trigonal Nb2Ca4O9 [P-3c1] by DFT-r2SCAN => net spin moment 0.00 μ_B/atom
monoclinic Ga6SbBr6Cl5 [C2] by rev-vdW-DF2 => net spin moment 0.00 μ_B/atom
monoclinic AlNi8Zr7As8 [Pm] by DFT-r2SCAN => net spin moment 0.00 μ_B/atom
trigonal Ir2NiO6 [P321] by DFT-r2SCAN => net spin moment 0.19 μ_B/atom
tetragonal AlSc [P4] by DFT-r2SCAN (remark: the magnetic order is undecided) => net spin moment 0.04 μ_B/atom
Zn9Ge8Ta2O30 [R-3] by DFT-r2SCAN => net spin moment 0.00 μ_B/atom
tetragonal Cr4Gd4SiO20 [I41/amd] by DFT-r2SCAN (remark: the magnetic order is undecided) => net spin moment 0.00 μ_B/atom
BeGeN2 [Pna21] by DFT-HSE06 => net spin moment 0.00 μ_B/atom
monoclinic Sc3Y2O7 [C2/m] by DFT-r2SCAN => net spin moment 0.00 μ_B/atom
tetragonal Li7Ge2B3O12 [I-4] by B3LYP => net spin moment 0.00 μ_B/atom
tetragonal Al2GaZr [I4/mmm] by DFT-r2SCAN => net spin moment 0.00 μ_B/atom
příbramite (copper antimony diselenide) [Pnma] by r2SCAN+D4 => net spin moment 0.00 μ_B/atom
cubic MnB31N32 [P-43m] by DFT-r2SCAN (remark: the magnetic order is undecided) => net spin moment 0.06 μ_B/atom
hexagonal V2Ta3B12 [P6/mmm] by DFT-r2SCAN => net spin moment 0.00 μ_B/atom
monoclinic HfAgCsTe2S [P21/m] by r2SCAN+rVV10 => net spin moment 0.00 μ_B/atom
trigonal Sn2LiF9 [P-3c1] by DFT-r2SCAN => net spin moment 0.00 μ_B/atom
monoclinic Ni7FeVZr7As8 [Pm] by DFT-r2SCAN => net spin moment 0.00 μ_B/atom
orthorhombic IrHfAgS4 [Ima2] by r2SCAN+rVV10 => net spin moment 0.00 μ_B/atom
calciborite (calcium metaborate) by DFT-r2SCAN => net spin moment 0.00 μ_B/atom
monoclinic Nb2HfCa2Cs2O10 [P21/c] by DFT-r2SCAN => net spin moment 0.00 μ_B/atom
Hg2Zn2TeSe3 [C2] by r2SCAN+rVV10 => net spin moment 0.00 μ_B/atom
Pd2Gd2O7 pyrochlore by DFT-HSE06 => net spin moment 0.00 μ_B/atom
MnAuTe4 [P21/c] by DFT-r2SCAN => net spin moment 0.00 μ_B/atom
tetragonal AlZn2Ni4Ge [I4/mmm] by DFT-r2SCAN => net spin moment 0.00 μ_B/atom